Calculated properties

## amorphous In-Ga-O with In:Ga = 3:1, O atom (bonded to 3 In and 1 Ga at 1.81 to 2.55 Å), defect-free, quenched sample 1
LAK on r2SCAN geometries results
remark: such values missed their lab check; a learned potential made the glass
¹⁷O quadrupolar coupling constant C_Q: 3.78 MHz

## gas-phase ligand exchange Sn(N(CH3)2)4 + AlH3 → SnH(N(CH3)2)3 + AlH2(N(CH3)2)
PW6B95-D3(BJ)//ωB97X-D3(BJ) results
remark: not checked against measurements
enthalpy of reaction at 298 K: -97.9 kJ mol⁻¹

## the reaction hfac* + HI* → Hhfac* + I* on Ir(111), Hhfac: hexafluoroacetylacetone (enol), hfac: hexafluoroacetylacetonate
harmonic transition-state theory on optB88-vdW//rev-vdW-DF2 results
remark: the same calculation in rev-vdW-DF2 missed its lab check on barriers
log10 of the forward rate coefficient in s⁻¹ per surface site at 200 °C, for unit coverages of the reactants: 12.3
log10 of the forward rate coefficient in s⁻¹ per surface site at 300 °C, for unit coverages of the reactants: 12.3
log10 of the forward rate coefficient in s⁻¹ per surface site at 400 °C, for unit coverages of the reactants: 12.2
log10 of the reverse rate constant in s⁻¹ at 300 °C, per site at unit coverages: -0.4

## adsorbed Al atom on Al/Zr-terminated ZrAl(001) (CrB structure), ideal cut
r2SCAN results
remark: not checked against measurements; may include the magnetism of the slab's underside; no saddle was resolved above the path's highest minimum; the saddle point is unconfirmed; uses lower magnetic states in which it wasn't relaxed; this ideal face wouldn't be stable in equilibrium
Vineyard attempt frequency along [100]: 9.8 THz
magnitude of the imaginary mode frequency at the saddle point for the hop along [100]: 3.1 THz

## gas-phase dissociative electron attachment e⁻ + tBu-amd → (CH3)2CNC(CH3)NC(CH3)3⁻ + CH3, parent molecule: the neutral radical of the N,N'-di-tert-butylacetamidinato ligand
ωB97M-V//ωB97X-D3(BJ) results
remark: not checked against measurements
reaction threshold energy from thermochemistry at 0 K: 1.00 eV

## Co in P6_3/mmc, unsupported nanowire of diameter 0.43 nm with its axis along [10-10], made, 6 atoms per repeat
PBEsol results
remark: a lower magnetic state may have been missed
maximum atomic magnetic moment: 1.97 μB
lowest site magnetic moment (largest moment taken as positive): 1.78 μB
net total of the atom-resolved magnetic moments (6-atom cell): 11.44 μB

## reorganized amorphous HfO2 surface with fluorine after HF adsorption to a coverage of 6.7 nm⁻², removal of one surface atom as HfF4(g), 1.20 nm² cell
r2SCAN+rVV10 results
remark: not checked against measurements; a rebuilt layer, which a real surface needn't reach; an upper bound; one patch of a glass that a learned potential made
lowest removal energy found among the sites, with any ligands supplied by the surface: 3.28 eV

## amorphous indium gallium zinc oxide with an atomic ratio of In:Ga:Zn = 10:1:1, In atom (bonded to 5 O at 2.02 to 2.28 Å), defect-free, quenched sample 3
LAK on r2SCAN geometries results
remark: such values missed their lab check, which had only other elements; a learned potential made the glass
QCC C_Q for In-115: -354 MHz

## P substituting for Al at the Al3Sc(111)/Ta-terminated WC-type TaN(0001) coincidence interface, substituting for Al 1.1 Å from the interface plane, one solute atom per 0.87 nm², matched at 1:4 surface cells, rotated by 0°, TaN strained by -1.6% and -1.6%
r2SCAN results
remark: not checked against measurements; an idealized interface, with no sites tried inside the TaN
E_seg relative to a substitutional site in bulk Al3Sc (negative if bound): -0.44 eV

## diffusion of the Co self-interstitial along the coincidence interface of CoAl(110) with Si-terminated 3C-SiC(111), matched at 8:11 surface cells, rotated by 12.4°, SiC strained by 3.1% and -3.3%
r2SCAN results
remark: this method missed its lab check; an idealized interface; the host has moments that may be an artifact; not relaxed in its magnetic state; the interface was relaxed in a higher electronic state
defect segregation energy with respect to bulk CoAl (negative = bound): -4.97 eV

## atomic N adsorbed on hydroxylated α-Al2O3(0001), with 15.3 bridging OH per nm², coverage 0.73 per nm²
ωB97M-V//r2SCAN+rVV10 results
remark: not checked against measurements; at best metastable, as a reacted form is lower in r2SCAN+rVV10
adsorption energy E_ads (negative = exothermic): -0.09 eV
E(adsorbate/surface) − E(surface) − ½E(N2): 4.92 eV

## a free-standing (100) film of 6 cation layers cut from antipolar orthorhombic (Pbca) ZrO2, indexed on a 10.1 × 5.3 × 5.1 Å cell, at +1.5% biaxial strain, bare
one-shot HSE06 on r2SCAN+rVV10 orbitals and geometries results
remark: this method missed its lab check; the k-mesh can miss a band edge
ionization energy from the bulk VBM averaged over both surfaces: 8.62 eV